Calculated properties

Within rev-vdW-DF2, Zn_Sn substitutional impurity in free-standing monolayer SnS with a puckered honeycomb lattice (remark: one charge is never the lowest in HSE06 (negative U); such values missed their lab check) is found to have a transition level ε(0/−1) measured from the VBM of 1.77 eV, a transition level ε(0/−1) measured down from the CBM of -0.26 eV, a position of the 0/-1 defect transition level relative to E_vac of -3.02 eV, a transition level ε(−1/−2) measured from the VBM of 1.80 eV, a transition level ε(−1/−2) measured down from the CBM of -0.29 eV and a position of the -1/-2 defect transition level relative to E_vac of -2.99 eV.

The F-F pair (F_O–F_O) in rock-salt MgO (lowest-energy structure taken separately for each charge) was studied in DFT-r2SCAN (remark: the pair may not be bound; not checked against measurements), where its transition level ε(+2/0) measured from the VBM equals 5.29 eV, its dε(+2/0)/dP, referenced to the VBM equals 32 meV/GPa and its pressure coefficient of the (+2/0) transition level relative to the conduction band, as depth below the CBM equals 30 meV/GPa.